the amorphous phase of Mo<sub>45</sub>Si<sub>30</sub>N<sub>25</sub> (rapidly cooled from the liquid state) was studied in r2SCAN on PBEsol geometries (remark: a learned potential made the glass), where its D(E<sub>F</sub>) equals 0.44 states/(eV atom). Within PBEsol ΔSCF on r2SCAN+rVV10 geometries, an N atom (bonded to 2 C and Si, and to Zr of the surface) of intact adsorbed SiH2(NEt2)2 on hydroxylated (-111) surface of monoclinic ZrO<sub>2</sub> with 4.5 bridging OH groups per nm² (areal coverage of 0.75 per square nanometer) (remark: its lab check passed, but had no case like this; a bond of the surface opens) is found to have an E<sub>B</sub>(N 1s) (adsorbate-free surface E<sub>vac</sub> = 0, calibrated to one experimental line) of 403.25 eV.